Calculated properties

Compound, Symmetry, Case, Functional, Remark, Result
ReUB3, P6_3/mmc, "substitutional Sr on the U site (Sr_{U}), 1 in 6", SCAN+rVV10, -, ΔE_sub 3.12 eV
Ta5Ni4P4, P-1, "neutral P vacancy, 26-atom cell", HSE06, -, density of electronic states g(E) within roughly 0.4 eV on either side of the Fermi level 0.336 states/eV per atom
PdNi3N, C2/m, "neutral N vacancy, 30-atom cell", N12, -, density of electronic states g(E) within roughly 0.4 eV on either side of the Fermi level 1.303 states/eV per atom
SnNi2Nb, Fm-3m, "(110) facet, 13.0 Å film", LDA, -, WF 4.77 eV
Al8C3N4, R-3m, "In substituting for Al (next to 1 N), 1 in 24", PBEsol, -, density of electronic states g(E) within roughly 0.4 eV on either side of the Fermi level 0.105 states/eV per atom
Ti4Hf3C2N5, R3m, -, optB88-vdW, -, density of electronic states g(E) within roughly 0.4 eV on either side of the Fermi level 0.343 states/eV per atom
ZnZr6N, P-1, "substitutional Bi on the Zr site (Bi_{Zr}) (13-fold site), 1 in 18", PET-MAD-S 1.6 (machine-learned potential), -, ΔE_sub 0.03 eV
ZrBa2Li2S5, C2/m, "(010) facet, 6.0 Å film", r²SCAN+rVV10, -, ionization potential (IP) 4.57 eV
LiCd2GaSe4, I-4, "Na substituting for Li, 1 in 4", HSE06, -, calculated largest gap near E_F 2.129 eV; calculated energy separation between the highest filled and lowest empty states 2.129 eV
AgScRb2F6, R-3, "substitutional Mn on the Sc site (Mn_{Sc}), 1 in 4", PBEsol+DMFT, -, largest screened d-shell local moment in the paramagnetic phase 4.797 μB; largest instantaneous d-shell magnetic moment 4.817 μB
Zn7S3Te3Se, Cm, -, Stillinger-Weber (force field), -, polycrystalline transverse sound velocity 2.607 km s⁻¹; Debye temperature Θ_D from the average sound velocity 301.7 K
NbFrOBr4, C2, "neutral vacant Fr site (Va_{Fr}), 35-atom cell", RS-DDH, doubtful, calculated largest gap near E_F 1.996 eV